First-principles data

[G0W0@r2SCAN] O5 Si2 Tl2 (space group Fm-3m, No. 225): complexity factor of the holes by G0W0 = 3.0, hole mass by G0W0, in the lightest direction = 2.88 mₑ, hole mass by G0W0, in the heaviest direction = 2.88 mₑ, assured complexity factor of the holes by G0W0 = 3.0, assured density-of-states mass of the holes by G0W0 = 6.00 mₑ
[G0W0@r2SCAN] O3 Ra1 Zr1 (space group Pm-3m, No. 221): complexity factor of the holes by G0W0 = 5.6, hole mass by G0W0, in the lightest direction = 2.22 mₑ, hole mass by G0W0, in the heaviest direction = 2.22 mₑ, assured complexity factor of the holes by G0W0 = 2.9, assured density-of-states mass of the holes by G0W0 = 3.95 mₑ
[G0W0@r2SCAN] calcite-type ScBO₃: complexity factor of the holes by G0W0 = 10.1, hole mass by G0W0, in the lightest direction = 2.51 mₑ, hole mass by G0W0, in the heaviest direction = 6.00 mₑ, assured complexity factor of the holes by G0W0 = 1.9, assured density-of-states mass of the holes by G0W0 = 3.81 mₑ
[G0W0@r2SCAN] Ba1 In2 P2 (space group R-3m, No. 166): complexity factor of the holes by G0W0 = 1.6, hole mass by G0W0, in the lightest direction = 0.08 mₑ, hole mass by G0W0, in the heaviest direction = 0.45 mₑ, assured complexity factor of the holes by G0W0 = 1.6, assured density-of-states mass of the holes by G0W0 = 0.24 mₑ
[G0W0@r2SCAN] MgZn4Te5 (space group P3m1): complexity factor of the holes by G0W0 = 0.8, hole mass by G0W0, in the lightest direction = 0.39 mₑ, hole mass by G0W0, in the heaviest direction = 34.66 mₑ, assured complexity factor of the holes by G0W0 = 0.8, assured density-of-states mass of the holes by G0W0 = 0.50 mₑ
[G0W0@r2SCAN] ScInO3 (space group R-3): complexity factor of the holes by G0W0 = 9.1, hole mass by G0W0, in the lightest direction = 2.29 mₑ, hole mass by G0W0, in the heaviest direction = 2.38 mₑ, assured complexity factor of the holes by G0W0 = 7.8, assured density-of-states mass of the holes by G0W0 = 8.01 mₑ
[G0W0@r2SCAN] defect chalcopyrite CdAl₂S₄: complexity factor of the holes by G0W0 = 6.2, hole mass by G0W0, in the lightest direction = 2.28 mₑ, hole mass by G0W0, in the heaviest direction = 2.46 mₑ, assured complexity factor of the holes by G0W0 = 2.6, assured density-of-states mass of the holes by G0W0 = 4.23 mₑ
[G0W0@r2SCAN] O2 Zr1 (space group P4₂/nmc, No. 137): complexity factor of the holes by G0W0 = 12.6, hole mass by G0W0, in the lightest direction = 0.98 mₑ, hole mass by G0W0, in the heaviest direction = 3.20 mₑ, assured complexity factor of the holes by G0W0 = 3.2, assured density-of-states mass of the holes by G0W0 = 3.73 mₑ
[G0W0@r2SCAN] Al1 Ge1 O3 (space group C2/m, No. 12): complexity factor of the holes by G0W0 = 2.4, hole mass by G0W0, in the lightest direction = 0.77 mₑ, hole mass by G0W0, in the heaviest direction = 2.63 mₑ, assured complexity factor of the holes by G0W0 = 1.9, assured density-of-states mass of the holes by G0W0 = 2.35 mₑ
[G0W0@r2SCAN] 6H-SiC: complexity factor of the holes by G0W0 = 2.2, hole mass by G0W0, in the lightest direction = 1.16 mₑ, hole mass by G0W0, in the heaviest direction = 1.22 mₑ, assured complexity factor of the holes by G0W0 = 2.2, assured density-of-states mass of the holes by G0W0 = 2.02 mₑ
[G0W0@r2SCAN] S3 Sc2 (space group Fddd, No. 70): complexity factor of the holes by G0W0 = 1.6, hole mass by G0W0, in the lightest direction = 0.81 mₑ, hole mass by G0W0, in the heaviest direction = 0.97 mₑ, assured complexity factor of the holes by G0W0 = 1.6, assured density-of-states mass of the holes by G0W0 = 1.23 mₑ
[G0W0@r2SCAN] Zn₂SiO₄ phase III: complexity factor of the holes by G0W0 = 1.2, hole mass by G0W0, in the lightest direction = 1.21 mₑ, hole mass by G0W0, in the heaviest direction = 6.08 mₑ, assured complexity factor of the holes by G0W0 = 1.2, assured density-of-states mass of the holes by G0W0 = 2.06 mₑ
[G0W0@r2SCAN] Ga7AlSb4As4 (space group Pm): complexity factor of the holes by G0W0 = 1.3, hole mass by G0W0, in the lightest direction = 0.10 mₑ, hole mass by G0W0, in the heaviest direction = 1.18 mₑ, assured complexity factor of the holes by G0W0 = 1.3, assured density-of-states mass of the holes by G0W0 = 0.27 mₑ